First-principles data

At the r2SCAN+rVV10 level, niobium- and nitrogen-doped tetragonal HfO2 (space group P42/nmc) with Nb on 12.5% of the cation sites and N on 6.25% of the anion sites (stress-free, Hf28Nb4O60N4 SQS supercell, one configuration) (remark: not checked against measurements) shows a min(apc, bpc, cpc) of 5.047 Å, an intermediate pseudocubic lattice parameter of 5.048 Å and a maximum pseudocubic lattice parameter of 5.198 Å.
According to DD-RSH-CAM, Cr substituting for B in zinc blende boron phosphide (F-43m) (remark: less sure for a partly filled d or f shell; this method missed its lab check) has a (1+/0) donor level above the valence band of 0.69 eV, a (1+/0) donor level below the conduction band of 1.26 eV, a (0/1-) acceptor level above the valence band of 1.49 eV and a (0/1-) acceptor level below the conduction band of 0.46 eV.